anticotunnite dilithium oxide by DFT-r2SCAN => density ρ 2.19 g/cm^3, formation energy ΔE_cp relative to the most competing phases 89 meV atom⁻¹, crystal binding energy relative to isolated atoms 3.89 eV atom⁻¹ [experiment: Li2O (Fm-3m): density = 2.013 g/cm³ (given as specific gravity), cohesive energy = 278.83 kcal/mol (single crystal, atomization enthalpy at 298.15 K)]
HgPtTe2Cl2 (P3121) by r2SCAN+rVV10 => density ρ 7.37 g/cm^3, formation energy ΔE_cp relative to the most competing phases 22 meV atom⁻¹
In3MoS2 (P-6m2) by r2SCAN+rVV10 => density ρ 6.30 g/cm^3, formation energy ΔE_cp relative to the most competing phases 45 meV atom⁻¹, crystal binding energy relative to isolated atoms 3.80 eV atom⁻¹, Fermi-level density of states 0.31 per eV per atom
Mg4Ti2O3N3 (P-3m1) by DFT-PBEsol => density ρ 4.15 g/cm^3, formation energy ΔE_cp relative to the most competing phases 2 meV atom⁻¹, Fermi-level density of states 0.12 per eV per atom
Be6SiO8 (P-42m) by DFT-r2SCAN => density ρ 3.08 g/cm^3, formation energy ΔE_cp relative to the most competing phases 68 meV atom⁻¹, crystal binding energy relative to isolated atoms 6.27 eV atom⁻¹
magnesium monosulfide (MgS) (F-43m) by DFT-r2SCAN => density ρ 2.06 g/cm^3, formation energy ΔE_cp relative to the most competing phases 31 meV atom⁻¹, crystal binding energy relative to isolated atoms 3.98 eV atom⁻¹ [experiment: MgS (Fm-3m): cohesive energy = 739 kJ/mol (heats of formation); MgS (cubic, Fm-3m): density = 2.68 g/cm³ (298 K)]
ScIn5Se3S6 (P63cm) by r2SCAN+rVV10 => density ρ 4.96 g/cm^3, formation energy ΔE_cp relative to the most competing phases 64 meV atom⁻¹, crystal binding energy relative to isolated atoms 3.85 eV atom⁻¹
Cs2Hg2ZnTe4 (Ibam) by r2SCAN+rVV10 => density ρ 6.27 g/cm^3, formation energy ΔE_cp relative to the most competing phases -3 meV atom⁻¹, crystal binding energy relative to isolated atoms 2.35 eV atom⁻¹
cubic perovskite PbMoO3 by DFT-r2SCAN => density ρ 9.04 g/cm^3, formation energy ΔE_cp relative to the most competing phases 109 meV atom⁻¹, crystal binding energy relative to isolated atoms 5.10 eV atom⁻¹, Fermi-level density of states 0.31 per eV per atom
α-nickel sulphide by DFT-r2SCAN => density ρ 5.35 g/cm^3, formation energy ΔE_cp relative to the most competing phases -28 meV atom⁻¹, crystal binding energy relative to isolated atoms 4.27 eV atom⁻¹ [experiment: density = 5.5 g/cm³ (NiAs type); NiS (millerite, R3m): cohesive energy = 4.12 eV per atom]
Ca2PbH (P4/nmm) by DFT (LDA) => density ρ 5.43 g/cm^3, formation energy ΔE_cp relative to the most competing phases 88 meV atom⁻¹, Fermi-level density of states 0.59 per eV per atom
Ag2ZnSiTe4 (I-4) by r2SCAN+rVV10 => density ρ 5.80 g/cm^3, formation energy ΔE_cp relative to the most competing phases 1 meV atom⁻¹, crystal binding energy relative to isolated atoms 3.05 eV atom⁻¹
RbAg3Au2 (P6/mmm) by DFT-r2SCAN => density ρ 9.92 g/cm^3, formation energy ΔE_cp relative to the most competing phases 53 meV atom⁻¹, crystal binding energy relative to isolated atoms 2.81 eV atom⁻¹, Fermi-level density of states 0.22 per eV per atom
ZnAlAsSe (R3m) by r2SCAN+rVV10 => density ρ 4.53 g/cm^3, formation energy ΔE_cp relative to the most competing phases 1 meV atom⁻¹, crystal binding energy relative to isolated atoms 3.51 eV atom⁻¹
LaCuO3 (R-3c) by DFT-r2SCAN => density ρ 7.22 g/cm^3, Fermi-level density of states 0.26 per eV per atom
KBC5 (Amm2) by DFT-HSE06 => density ρ 2.05 g/cm^3
Na3IrB (P4/nmm) by DFT-r2SCAN => density ρ 3.62 g/cm^3, formation energy ΔE_cp relative to the most competing phases 40 meV atom⁻¹, crystal binding energy relative to isolated atoms 3.47 eV atom⁻¹, Fermi-level density of states 0.29 per eV per atom
NaAlTe2 (I-42d) by r2SCAN+rVV10 => density ρ 3.82 g/cm^3, crystal binding energy relative to isolated atoms 3.27 eV atom⁻¹
BaMg3AgIn (P-6m2) by DFT-r2SCAN => density ρ 4.44 g/cm^3, formation energy ΔE_cp relative to the most competing phases 69 meV atom⁻¹, crystal binding energy relative to isolated atoms 2.30 eV atom⁻¹, Fermi-level density of states 0.57 per eV per atom
BaBi3O4SeI (C2/m) by DFT-r2SCAN => density ρ 7.38 g/cm^3, formation energy ΔE_cp relative to the most competing phases 82 meV atom⁻¹, crystal binding energy relative to isolated atoms 3.84 eV atom⁻¹
PtSnSe (P213) by r2SCAN+rVV10 => density ρ 10.47 g/cm^3, formation energy ΔE_cp relative to the most competing phases 8 meV atom⁻¹, crystal binding energy relative to isolated atoms 4.74 eV atom⁻¹
HfTi2O6 (P42/mnm) by DFT-r2SCAN => density ρ 6.16 g/cm^3, formation energy ΔE_cp relative to the most competing phases 41 meV atom⁻¹, crystal binding energy relative to isolated atoms 7.09 eV atom⁻¹
gallium orthoniobate (GaNbO4) (I41md) by DFT-PBEsol => density ρ 5.78 g/cm^3, formation energy ΔE_cp relative to the most competing phases 57 meV atom⁻¹
Fe8NiPd3 (P4/mmm) by DFT-r2SCAN => density ρ 8.91 g/cm^3, formation energy ΔE_cp relative to the most competing phases 73 meV atom⁻¹, crystal binding energy relative to isolated atoms 4.54 eV atom⁻¹, Fermi-level density of states 0.82 per eV per atom
rock-salt SnAs (Fm-3m) by DFT-r2SCAN => density ρ 6.77 g/cm^3, crystal binding energy relative to isolated atoms 3.11 eV atom⁻¹, Fermi-level density of states 0.307 per eV per atom
Ag2CdSiTeS3 (Cm) by DFT-r2SCAN => density ρ 4.98 g/cm^3, formation energy ΔE_cp relative to the most competing phases 72 meV atom⁻¹, crystal binding energy relative to isolated atoms 3.28 eV atom⁻¹
SrCa3Ga2Si6 (P3m1) by DFT-r2SCAN => density ρ 3.30 g/cm^3, crystal binding energy relative to isolated atoms 3.93 eV atom⁻¹, Fermi-level density of states 0.289 per eV per atom
FeHfTe (F-43m) by DFT-r2SCAN => density ρ 11.03 g/cm^3, formation energy ΔE_cp relative to the most competing phases 282 meV atom⁻¹, crystal binding energy relative to isolated atoms 4.77 eV atom⁻¹
AlSnF5 (P2/c) by DFT-r2SCAN => density ρ 4.02 g/cm^3, formation energy ΔE_cp relative to the most competing phases 24 meV atom⁻¹, crystal binding energy relative to isolated atoms 4.83 eV atom⁻¹
cubic gallium monophosphide by DFT-r2SCAN => density ρ 4.13 g/cm^3, formation energy ΔE_cp relative to the most competing phases -459 meV atom⁻¹, crystal binding energy relative to isolated atoms 3.64 eV atom⁻¹ [experiment: density = 4.129 g/cm³ (300 K), cohesive energy = 3.69 eV per atom (sphalerite, 298 K, atomization enthalpy, mass spectroscopy)]
Cs2TiSnW2O8(AsO4)2 (P3) by DFT-r2SCAN => density ρ 4.61 g/cm^3, formation energy ΔE_cp relative to the most competing phases 41 meV atom⁻¹, crystal binding energy relative to isolated atoms 5.30 eV atom⁻¹
Sc3ZrCoRh3SbTe3 (Cm) by r2SCAN+rVV10 => density ρ 7.62 g/cm^3, formation energy ΔE_cp relative to the most competing phases 58 meV atom⁻¹, crystal binding energy relative to isolated atoms 5.32 eV atom⁻¹